Calculated properties

LDA (CP2K, unrelaxed, basis: double-ζ polarised) gives a Σ13(320) grain boundary in Mo with C in hole 1 and C in hole 3 and O for its tight atom a grain boundary specific resistivity of 1.126 fΩ m².
LDA (SIESTA, unrelaxed, minimal basis) predicts that the Σ7 twist interface between two Ru(0001) grains has a grain boundary specific resistivity of 0.4471 fΩ m².
r2SCAN (our DFT code, on a learned potential's structure) gives the (510) Σ13 coincidence-site-lattice boundary of tungsten with an interstitial boron atom in hole 1 a grain boundary specific resistivity of 1.076 fΩ m².
LDA (SIESTA, on a learned potential's structure, single-ζ) predicts that a Σ11(113) iridium grain boundary containing an interstitial oxygen impurity at site 1 has a grain boundary specific resistivity of 0.7792 fΩ m².
LDA (CP2K, unrelaxed, basis: double-ζ polarised, mesh ang: 28, transmission mesh ang: 130) gives a Σ = 11 (113) grain boundary in copper modeled in a 3-fold cell with an interstitial oxygen impurity at site 1 a grain boundary specific resistivity of 0.3508 fΩ m².
r2SCAN (our DFT code, on a learned potential's structure) predicts that a (21-30) grain boundary in Ru with interstitial S at site 1 has a grain boundary specific resistivity of 0.8781 fΩ m².
LDA (CP2K, on a learned potential's structure) predicts that a Σ19(116) grain boundary in Cu with C in hole 1 and C in hole 3 and C for its roomy atom has a grain boundary specific resistivity of 0.6337 fΩ m².
LDA (SIESTA, on a learned potential's structure, single-ζ) gives the B-decorated Σ3(112) boundary in Ir (interstitial position 1, 2× supercell) a grain boundary specific resistivity of 0.5218 fΩ m².